Computed values

| Compound | Symmetry | System | Method | Remark | Result |
|---|---|---|---|---|---|
| zinc-blende Si₀.₅Ge₀.₅ | F4̄3m, cubic | P_Ge defect, an ordered alloy, charge +1, Td symmetry, local vibrational mode: the highest of 2, 3-fold degenerate | PBEsol at r2SCAN's lattice | - | harmonic wavenumber (64-site cell, one k-point) 417 cm-1 |
| α-cristobalite SiO₂(101) surface with 4.9 single silanol groups per nm² | - | band of the antisymmetric Mo-Cl stretch of Cl bonded to Mo (the higher in wavenumber of 2 such; one mode per cell) at the reacting site after the step O-MoCl4* + SiH4 → O-MoHCl3* + SiH3Cl (earlier: MoCl5 binds at O-H and loses Cl as HCl), 1.6 nm² cell | rev-vdW-DF2 | such values missed their lab check in r2SCAN+rVV10; the product may have lower forms; less sure, as it couples to atoms that were held | harmonic wavenumber 402 cm-1 |
| (NH₂ + H)/Si(100)-(2×1) with one pair on every dimer and all pairs oriented alike along the row | - | band of the wag of NH2 bonded to Si (4 modes per cell) at the reacting site before the step N-H* + HfCl4 → N-HfCl3* + HCl, 1.2 nm² cell | r2SCAN+rVV10 | - | harmonic wavenumber (intensity-weighted mean) 532 cm-1; harmonic wavenumber with D in place of H 428 cm-1 |
| amorphous InGaZnO₄ slab bearing 6.9 OH per square nanometer of surface | - | band of the O-H stretch of hydrogen-bonded OH bonded to Ga and In (one mode per cell) at the reacting site before the step O-ZrCl3* + H2O → O-ZrCl2(OH)* + HCl (earlier: ZrCl4 binds at O-H and loses Cl as HCl), 1.2 nm² cell | DFT-PBEsol | such values missed their lab check in r2SCAN+rVV10; one small patch, and a learned potential made the glass; other bonds also changed, which the equation doesn't show | harmonic wavenumber 3109 cm-1 |
| bare (010) surface of β-Ga₂O₃ | - | band of the Mo-O stretch of O bonded to Mo (one mode per cell) at the reacting site after the step MoO2Cl2 → MoO2Cl* + Cl*, 1.4 nm² cell | rev-vdW-DF2 | such values missed their lab check in r2SCAN+rVV10; other bonds also changed, which the equation doesn't show; the product may have lower forms | harmonic wavenumber 1003 cm-1 |
| clean (1̄11) facet of m-ZrO₂ | - | gain peak (mostly the rock of CH3 bonded to N; the highest in wavenumber of 3 such) in the infrared difference spectrum (after less before, reacting groups only, field normal to the surface, 20 cm-1 line width) of the step SiMe3(NMe2) → SiMe3* + NMe2*, 1.3 nm² cell | r2SCAN+rVV10 | such values missed their lab check in r2SCAN+rVV10; the product may have lower forms | harmonic wavenumber 1204 cm-1 |
| hydroxylated monoclinic HfO2(001), with 7.6 bridging OH per nm² | - | band of the bend of OH bonded to two Hf (the highest in wavenumber of 3 such; one mode per cell) at the reacting site before the step O-H* + O-HfCl3* → (O)2HfCl2* + HCl (earlier: HfCl4 binds at O-H and loses Cl as HCl; one surface proton had also moved), 1.1 nm² cell | rev-vdW-DF2 | such values missed their lab check in r2SCAN+rVV10 | harmonic wavenumber 1111 cm-1 |
| bare molybdenum (110) substrate | - | band of the twist of CH2 bonded to two Mo and O (one mode per cell) at the reacting site after the step OMe* → H2C=O* + H* (earlier: OMe is adsorbed alone), 1.1 nm² cell | r2SCAN+rVV10 | such values missed their lab check in r2SCAN+rVV10; the product may have lower forms | harmonic wavenumber 1104 cm-1; harmonic wavenumber with D in place of H 831 cm-1 |
| 4H-SiC | - | (N_C–C_Si) defect complex, 4H polytype, charge 0, Cs symmetry, local vibrational mode: the 3rd highest of 3, mostly of atoms other than the defect's C and N, in a phonon gap | PBEsol at r2SCAN's lattice | its lab check passed, but had no case like this | harmonic wavenumber 692 cm-1 |
| hydroxylated (0001) surface of α-Al₂O₃ at a bridging OH coverage of 15.3 nm⁻² | - | band of the antisymmetric Mo-O stretch of O bonded to two Al and Mo (mixed with the skeletal bend at Al bonded to six O; 2 modes per cell) at the reacting site after the step O-H* + (O)2MoF4* → (O)3MoF3* + HF (earlier: MoF6 binds at O-H and loses F as HF, then the grafted group loses F as HF to another O-H), 1.4 nm² cell | rev-vdW-DF2 | such values missed their lab check in r2SCAN+rVV10; the product may have lower forms; less sure, as it couples to atoms that were held | harmonic wavenumber (intensity-weighted mean) 722 cm-1 |
| α-GaN | - | (Fᵢ–Sn_Ga) defect complex, charge +1, C1 symmetry, local vibrational mode: the 3rd highest of 3, mainly a stretch of Ga-F, in a phonon gap | HSE06 at r2SCAN's lattice | its lab check passed, but had no case like this | harmonic wavenumber 434 cm-1 |
| bare rhodium (111) substrate | - | band of the C-H stretch of CH3 bonded to two Rh (the lower in wavenumber of 2 such; one mode per cell) at the reacting site after the step OMe* → O* + CH3* (earlier: OMe is adsorbed alone), 1.0 nm² cell | r2SCAN+rVV10 | such values missed their lab check in r2SCAN+rVV10; the product may have lower forms | harmonic wavenumber 2482 cm-1; anharmonic wavenumber (Morse estimate) 2347 cm-1; harmonic wavenumber with D in place of H 1809 cm-1 |
| (101̄0) surface of AlN with one OH group bonded to each outermost aluminum and one hydrogen atom to each outermost nitrogen | - | band of the antisymmetric deformation of CH3 bonded to N (12 modes per cell) at the reacting site after the step O-H* + Hf(NMe2)4 → O-Hf(NMe2)3* + HNMe2, 0.9 nm² cell | DFT-PBEsol | the product may have lower forms | harmonic wavenumber (intensity-weighted mean) 1414 cm-1 |
| hydroxylated hexagonal La2O3(0001), with 10.0 OH per nm² | - | band of the Si-O stretch of O bonded to three La and Si (mixed with the symmetric La-O stretch of O bonded to three La and Si; one mode per cell) at the reacting site after the step O-H* + SiMe3(NMe2) → O-SiMe3* + HNMe2, 1.2 nm² cell | rev-vdW-DF2 | such values missed their lab check in r2SCAN+rVV10; one of several forms of this termination; the product may have lower forms | harmonic wavenumber 914 cm-1 |
| diamond-cubic Ge | Fd-3m | Bi on Ge's site next to C on Ge's site, at the measured lattice, charge -1, C3v symmetry, local vibrational mode: the highest of 2, 2-fold degenerate | DFT-r2SCAN | the structure may be metastable in r2SCAN; may depend on the cell's size and k-points | harmonic wavenumber 587 cm-1; harmonic wavenumber (¹³C in place of ¹²C at the defect's C) 565 cm-1 |
| cubic GaAs | - | (Be_Ga–As_Ga) defect complex, charge +1, Cs symmetry, local vibrational mode: the highest of 3 | HSE06 at r2SCAN's lattice | - | harmonic wavenumber (64-site cell, one k-point) 520 cm-1 |
| β-Si₃N₄(0001) functionalized with NH₂ at 6.0/nm² and NH at 6.0/nm² | - | band of the N-H stretch of hydrogen-bonded NH bonded to two Si (one mode per cell) at the reacting site after the step N-H* + SiPh(OMe)3 → N-SiPh(OMe)2* + MeOH, 1.5 nm² cell | r2SCAN+rVV10 | such values missed their lab check in r2SCAN+rVV10; the product may have lower forms | harmonic wavenumber 3238 cm-1; harmonic wavenumber with D in place of H 2366 cm-1 |
| cubic Y₂O₃ | Ia3̄, cubic | (Si_Y–N_O) defect complex, charge +1, C1 symmetry, local vibrational mode: the 2nd highest of 5 | DFT-r2SCAN | its lab check passed, but had no case like this | harmonic wavenumber 771 cm-1; harmonic wavenumber (³⁰Si in place of ²⁸Si at the defect's Si) 763 cm-1; harmonic wavenumber (¹⁸O in place of ¹⁶O at an O 1.69 Å from the defect's Si) 750 cm-1 |
| zinc-blende InP | F4̄3m, cubic | (N_P–Be_In) defect complex, charge +2, Cs symmetry, local vibrational mode: the 4th highest of 9 found about its light atoms | DFT-r2SCAN | - | harmonic wavenumber 371 cm-1; harmonic wavenumber (¹⁵N in place of ¹⁴N at the defect's N) 370 cm-1 |
| zinc-blende ZnS(110), with one H2S for each top Zn, a third of them split into SH and H | - | loss peak (mostly the S-H stretch of weakly hydrogen-bonded SH2 bonded to Zn) in the infrared difference spectrum (after less before, reacting groups only, field normal to the surface, 20 cm-1 line width) of the step S-H* + HfCl4 → S-HfCl3* + HCl, 1.2 nm² cell | r2SCAN+rVV10 | the product may have lower forms | harmonic wavenumber 2340 cm-1 |
| bare Ir(111) | - | band of the antisymmetric Ir-N stretch of NH2 bonded to two Ir (2 modes per cell) at the reacting site after the step N2H4 → NH2* + NH2* (N2H4 dissociates at its N-N bond), 1.0 nm² cell | r2SCAN+rVV10 | such values missed their lab check in r2SCAN+rVV10; the product may have lower forms | harmonic wavenumber (intensity-weighted mean) 392 cm-1; harmonic wavenumber with D in place of H 360 cm-1 |
| hexagonal GeO₂ | - | (Si_Ge–Hf_Ge) defect complex, charge 0, C1 symmetry, local vibrational mode: the 3rd highest of 9, mainly a stretch of O-Si | HSE06 at r2SCAN's lattice | its lab check passed, but had no case like this; may lie within the host's longitudinal optical band | harmonic wavenumber 1034 cm-1 |
| bare tungsten (110) substrate | - | band of the rock of CH3 bonded to C (4 modes per cell) at the reacting site after the step Ru(dmbd)(CO)3 → Ru(dmbd)(CO)2* + CO* (dmbd = 2,3-dimethylbutadiene), 1.1 nm² cell | r2SCAN+rVV10 | such values missed their lab check in r2SCAN+rVV10; the product may have lower forms | harmonic wavenumber (intensity-weighted mean) 1022 cm-1; harmonic wavenumber with D in place of H 839 cm-1 |
| hydroxylated wurtzite ZnO(0001), with 5.6 bridging OH per nm² | - | band of the bend of OH bonded to three Zn (the lower in wavenumber of 2 such; one mode per cell) at the reacting site before the step O-H* + HfCl4 → O-HfCl3* + HCl, 1.1 nm² cell | r2SCAN+rVV10 | such values missed their lab check in r2SCAN+rVV10; the slab has an unscreened polarization field; less sure, as it couples to atoms that were held | harmonic wavenumber 437 cm-1; harmonic wavenumber with D in place of H 345 cm-1 |
| bare aluminum (111) substrate | - | band of the antisymmetric deformation of CH3 bonded to N (4 modes per cell) at the reacting site before the step SiMe3* → SiMe2* + Me* (earlier: SiMe3(NMe2) dissociates at its bond to NMe2), 1.1 nm² cell | rev-vdW-DF2 | such values missed their lab check in r2SCAN+rVV10 | harmonic wavenumber (intensity-weighted mean) 1435 cm-1 |
| otherwise clean Si0.25Ge0.75(001)-2×1 | - | band of the Si-H stretch of SiH bonded to two Ge and Si (one mode per cell) at the reacting site before the step H* + H* → H2(g) (at neighbouring atoms of two dimers in one row (Si-H and Si-H)), 2.5 nm² cell | DFT-PBEsol | - | harmonic wavenumber 2096 cm-1 |